Simulation summary

* rhombohedral ZnGaInO₄ in R3m, no. 160, (0001) biaxial strain, ε∥ = +2%, ε⊥ = 0: HSE06 computed band gap 2.80 eV; vs expt.: unstrained ZnGaInO4 (phase not stated): band gap 3.4 eV
* Cd3HgZn2Te6 in P3m1: HSE06 computed band gap 1.07 eV
* rhombohedral ordered AlAs₀.₅Sb₀.₅ in R3m, no. 160: HSE06 computed band gap 1.34 eV
* rhombohedral Ta₂AgLiO₆ in R3, no. 146: HSE06 computed band gap 3.87 eV